Computed values

compound; method; remark; reaction energy for separately adsorbed reactants and products [eV]
the reaction Mo(N(CH3)2)4* → Mo(N(CH3)2)3* + N(CH3)2* on Mo(321); optB88-vdW//rev-vdW-DF2; this method puts whole depositions too far uphill; -2.20